Calculated properties

Crystal & Space group & Functional & Result & measured \\
\hline
monoclinic Cu₂MgIn₂S₅ & Cm & r2SCAN meta-GGA & crystal density 4.18 g cm⁻³; E_hull (compound itself excluded from the hull) 23 meV/atom; crystal binding energy relative to isolated atoms 3.73 eV per atom & - \\
orthorhombic ReCoSi₃ & Pbcn & r2SCAN meta-GGA & crystal density 8.34 g cm⁻³; E_hull (compound itself excluded from the hull) 120 meV/atom; crystal binding energy relative to isolated atoms 5.57 eV per atom & - \\
orthorhombic BiSb & Pmma & r²SCAN+rVV10 & crystal density 8.29 g cm⁻³; crystal binding energy relative to isolated atoms 2.66 eV per atom; total density of states (TDOS) at EF 0.09 per eV per atom & BiSb (R-3m): density 8.392 g/cm³ (284.15 K, specific gravity of Bi-Sb alloy) \\
hexagonal Bi₂Te₃ & P6₃/mmc & vdW-DF-cx & crystal density 7.82 g cm⁻³; E_hull (compound itself excluded from the hull) 10 meV/atom; total density of states (TDOS) at EF 0.00 per eV per atom & Bi2Te3 (tellurobismuthite, R-3m): density 7.74 g/cm³ \\